ZrMoSi2 (R-3m) was studied in PET-MAD-S 1.6 (machine-learned potential), where its Hill shear modulus equals 54.27 GPa, its Hill Young's modulus EH equals 143.7 GPa, its elastic tensor component C11 equals 196.4 GPa, its elastic tensor component C12 equals 84.99 GPa, its elastic tensor component C13 equals 117.9 GPa and its elastic tensor component C33 equals 194.1 GPa.
Within SevenNet-l3i5 (machine-learned potential), Ga5PAs4 (R3m, rhombohedral) is found to have a Hill shear modulus of 31.34 GPa, a Hill Young's modulus EH of 80.54 GPa, an elastic tensor component C11 of 109.5 GPa, an elastic tensor component C12 of 42.58 GPa, an elastic tensor component C13 of 35.40 GPa and an elastic tensor component C33 of 116.6 GPa.
wurtzite aluminum arsenide (P6_3mc, hexagonal) was studied in r2SCAN+D3(BJ)-ATM+SOC, where its Hill shear modulus equals 43.85 GPa, its Hill Young's modulus EH equals 110.8 GPa, its elastic tensor component C11 equals 142.7 GPa, its elastic tensor component C12 equals 53.12 GPa and its elastic tensor component C13 equals 36.37 GPa. Experiment gives AlAs (F-43m) a shear modulus of 44 GPa and a Young's modulus of 116 GPa.
Within PBEsol, lithium zinc nitride (F-43m, cubic) is found to have a Hill shear modulus of 93.04 GPa, a Hill Young's modulus EH of 224.1 GPa, an elastic tensor component C11 of 291.6 GPa, an elastic tensor component C12 of 43.73 GPa and an elastic tensor component C44 of 76.69 GPa.
Within PET-OMAD-S (machine-learned potential), LiSb (P4/mmm, tetragonal) is found to have a Hill shear modulus of 14.76 GPa, a Hill Young's modulus EH of 39.43 GPa, an elastic tensor component C11 of 105.4 GPa, an elastic tensor component C12 of 11.13 GPa, an elastic tensor component C13 of 19.44 GPa and an elastic tensor component C33 of 58.65 GPa.
Within PBE, PbSi2C3 (P3m1, trigonal) is found to have a Hill shear modulus of 109.9 GPa, a Hill Young's modulus EH of 266.8 GPa, an elastic tensor component C11 of 317.9 GPa, an elastic tensor component C12 of 76.13 GPa and an elastic tensor component C13 of 56.93 GPa.
Fe2PtCo (Pmmm, orthorhombic) was studied in SevenNet-l3i5 (machine-learned potential), where its Hill shear modulus equals 87.80 GPa, its Hill Young's modulus EH equals 235.6 GPa, its ν (Hill average) equals 0.342, its polycrystalline longitudinal sound velocity equals 5.466 km/s, its transverse sound velocity vt of the polycrystalline aggregate equals 2.681 km/s and its Debye temperature (elastic) equals 387.0 K.
lonsdaleite silicon was studied in r2SCAN, where its Hill shear modulus equals 67.32 GPa, its Hill Young's modulus EH equals 164.0 GPa, its elastic tensor component C11 equals 197.9 GPa, its elastic tensor component C12 equals 54.15 GPa and its elastic tensor component C13 equals 35.58 GPa. In experiments on Si (Fd-3m), the shear modulus is 66.2 GPa. In experiments on Si (phase not stated), the Young's modulus is 165 GPa (melt-infiltrated phase in composite matrix, nanoindentation).
Within PET-OMAD-S (machine-learned potential), TiWCN (R3m, rhombohedral) is found to have a Hill shear modulus of 167.6 GPa, a Hill Young's modulus EH of 421.9 GPa, an elastic tensor component C11 of 494.9 GPa, an elastic tensor component C12 of 171.1 GPa, an elastic tensor component C13 of 203.2 GPa and an elastic tensor component C33 of 481.2 GPa.
NbMo2CrN4 (P-6m2, hexagonal) was studied in MACE-MPA-0 (machine-learned potential), where its Hill shear modulus equals 175.1 GPa, its Hill Young's modulus EH equals 456.6 GPa, its elastic tensor component C11 equals 626.3 GPa, its elastic tensor component C12 equals 259.4 GPa, its elastic tensor component C13 equals 239.9 GPa and its elastic tensor component C33 equals 774.8 GPa.
Within PBEsol, GaYO3 (P3m1, trigonal) is found to have a Hill shear modulus of 43.34 GPa, a Hill Young's modulus EH of 113.3 GPa, an elastic tensor component C11 of 248.9 GPa, an elastic tensor component C12 of 123.2 GPa and an elastic tensor component C13 of 66.31 GPa.
Within PBEsol, Ba2ScSbO6 (P4/mmm, tetragonal) is found to have a Hill shear modulus of 94.30 GPa, a Hill Young's modulus EH of 231.8 GPa, an elastic tensor component C11 of 286.4 GPa, an elastic tensor component C12 of 79.92 GPa and an elastic tensor component C13 of 74.57 GPa.
bismuth arsenate (Cmmm, orthorhombic) was studied in MACE-MPA-0 (machine-learned potential), where its Hill shear modulus equals 62.73 GPa, its Hill Young's modulus EH equals 166.4 GPa, its ν (Hill average) equals 0.326, its polycrystalline longitudinal sound velocity equals 5.793 km/s, its transverse sound velocity vt of the polycrystalline aggregate equals 2.942 km/s and its Debye temperature (elastic) equals 414.5 K.
Within PBEsol, HfSiC2 (P-4m2, tetragonal) is found to have a Hill shear modulus of 37.87 GPa, a Hill Young's modulus EH of 106.0 GPa, an elastic tensor component C11 of 324.4 GPa, an elastic tensor component C12 of 64.75 GPa, an elastic tensor component C13 of 131.5 GPa and an elastic tensor component C33 of 283.5 GPa.
InGa3P4 (P3m1, trigonal) was studied in PBE, where its Hill shear modulus equals 43.37 GPa, its Hill Young's modulus EH equals 108.0 GPa, its elastic tensor component C11 equals 131.6 GPa, its elastic tensor component C12 equals 43.70 GPa and its elastic tensor component C13 equals 30.91 GPa.
Zr2HfN3 (P-3m1, trigonal) was studied in MACE-MPA-0 (machine-learned potential), where its Hill shear modulus equals 129.3 GPa, its Hill Young's modulus EH equals 332.5 GPa, its elastic tensor component C11 equals 422.8 GPa, its elastic tensor component C12 equals 163.6 GPa, its elastic tensor component C13 equals 189.6 GPa and its elastic tensor component C33 equals 396.4 GPa.